According to r2SCAN+rVV10, Li2Ga2Te3Se (space group C2) has an electron mass (at 15° from [10−1]) of 0.38 m_e, an electron mass (at 27° from [101]) of 0.69 m_e and an electron mass (along b) of 0.78 m_e.
At the r2SCAN+U level, Cs3BaNi2F9 (space group P-3m1) shows an electron mass (in the ab plane) of 14 m_e and an electron mass (along c) of 25 m_e.
At the r²SCAN level, KAg5Cl6 (space group C2/m) shows an electron mass (along b) of 0.35 m_e and an electron mass (across that direction) of 0.33 m_e.
At the r2SCAN+rVV10 level, Ga2TeS2 (space group Cc) shows an electron mass (at 14° from a) of 0.30 m_e, an electron mass (at 14° from the normal to the ab plane) of 0.53 m_e and an electron mass (along b) of 0.55 m_e.
At the r2SCAN+rVV10 level, AlAsS4 (space group P222) shows an electron mass (along b) of 1.2 m_e, an electron mass (along a) of 2.7 m_e and an electron mass (along c) of 3.0 m_e.
According to r²SCAN, Gd4O4Se3 (space group Amm2) has an electron mass (along a) of 0.087 m_e, an electron mass (along b) of 1.6 m_e and an electron mass (along c) of 3.7 m_e.
At the r²SCAN level, NaTb(SO4)2·H2O (space group P3_121) shows an electron mass (in the ab plane) of 0.58 m_e and an electron mass (along c) of 0.54 m_e.
According to r2SCAN+rVV10, CsZnPuCl6 (space group P312) has an electron mass (in the ab plane) of 45 m_e.